| Compound | System | Method | Remark | Energy of the transition state less that on the clean surface, both relative to the gas [eV] |
|---|---|---|---|---|
| elementary step Rh(acac)(CO)2* → Rh(CH3C(O)CHC(CH2)O)(CO)2* + H* on O-precovered Rh(211) (7.9 O/nm²) | 1.78 nm² cell, acac: acetylacetonate | optB88-vdW//rev-vdW-DF2 | the same calculation in rev-vdW-DF2 missed its lab check on clean surfaces' barriers; the layer rearranges into a higher form than its reference, and a lower one may exist; it binds differently on the clean surface | 2.77 |